DFT results

full-Heusler LiPd2Ge | DFT (r2SCAN) | interband part of Im ε(ω) at a photon energy of 0.5 eV: 55 | interband part of Im ε(ω) at a photon energy of 0.75 eV: 18 | interband part of Im ε(ω) at a photon energy of 1 eV: 7.2 | interband part of Im ε(ω) at a photon energy of 1.25 eV: 4.1 | interband part of Im ε(ω) at a photon energy of 1.5 eV: 3.5 | interband part of Im ε(ω) at a photon energy of 2 eV: 4.7
TaGeAs (space group P4/nmm) | DFT (r2SCAN) | atomic volume: 16.9 Å³/atom